First-principles data

Calculations on the reaction O-H* + Ru(PhEt)(Et-chd) → O-Ru(Et-chd)(PhEt·H)* (Ru(PhEt)(Et-chd) = (1-ethyl-1,4-cyclohexadiene)(ethylbenzene)ruthenium) on beta-Si₃N₄ (0001) with 6.0 OH and 6.0 NH groups per nm² (1.50 nm² supercell, gas pressure 10 Pa) with transition-state theory on HSE06-D3(BJ)//r²SCAN+rVV10 (remark: r2SCAN+rVV10 missed its lab check on sticking probabilities; a lower path may exist; the slab has a lower form; with estimated vibrations) yield a log10 of the surface reaction rate constant relative to the adsorbed state, k in s⁻¹, T = 250 °C of -1.2. Calculations on the reaction O-[C2H6ClSi]* + Ru(EtCp)2 → O-Ru(EtCp)* + [C2H6ClSi]EtCp (Ru(EtCp)2 = bis(ethylcyclopentadienyl)ruthenium) at a full inhibitor layer of dichlorodimethylsilane (bound by SiMe2Cl2 + H* → SiC2H6Cl* + HCl; 2.8 per nm²) on amorphous SiO2 with 4.1 OH per nm² (1.45 nm² cell, gas at 10 Pa) with transition-state theory on ωB97M-V//r²SCAN+rVV10 (remark: not checked against measurements; from a constrained structure, not a true saddle; one patch of a glass that a learned potential made; the slab has a lower form; with estimated vibrations) yield a log10 of the surface reaction rate constant relative to the adsorbed state, k in s⁻¹, T = 250 °C of -38.0. With transition-state theory on rev-vdW-DF2//r²SCAN+rVV10, we obtain for the reaction [C4H7O2]* + HfCl4 → Cl* + [C4H7O2]HfCl3* at a full inhibitor layer of butanoic acid (bound by nPrCOOH → C4H7O2* + ½ H2; 6.3 per nm²), less one molecule per cell, on clean Ru(0001) surface (1.57 nm² supercell, gas pressure 10 Pa) (remark: not checked against measurements; from a constrained structure, not a true saddle; the top may be a constrained point on the way into the layer; with estimated vibrations) a log10 of the surface reaction rate constant relative to the adsorbed state, k in s⁻¹, T = 250 °C of -5.7. With transition-state theory on optB88-vdW//r²SCAN+rVV10, we obtain for the reaction O-[C3H9Si]* + HfCp2Cl2 → O-Hf(C5H5)2Cl* + [C3H9Si]Cl (HfCp2Cl2 = dichlorobis(cyclopentadienyl)hafnium) at a full inhibitor layer of (dimethylamino)trimethylsilane (bound by SiMe3(NMe2) + H* → SiC3H9* + C2H7N; 2.5 per nm²) on a-HfO₂ (6.7 OH/nm²) (1.19 nm² supercell, gas pressure 10 Pa) (remark: not checked against measurements; a higher saddle may lie on the way; an unconfirmed saddle; one patch of a glass that a learned potential made; with estimated vibrations) a log10 of the surface reaction rate constant relative to the adsorbed state, k in s⁻¹, T = 250 °C of -20.1. With transition-state theory on rev-vdW-DF2//r²SCAN+rVV10, we obtain for the reaction O-[C4H12NSi]* + WCl5 → O-WCl4* + [C4H12NSi]Cl at a full inhibitor layer of bis(dimethylamino)dimethylsilane (bound by SiMe2(NMe2)2 + H* → SiC4H12N* + C2H7N; 1.8 per nm²), less one molecule per cell, on a-Al₂O₃ (7.2 OH/nm²) (1.11 nm² supercell, gas pressure 10 Pa) (remark: not checked against measurements; an unconfirmed saddle; one patch of a glass that a learned potential made; other bonds change too; the slab has a lower form; with estimated vibrations) a log10 of the surface reaction rate constant relative to the adsorbed state, k in s⁻¹, T = 400 °C of 6.6.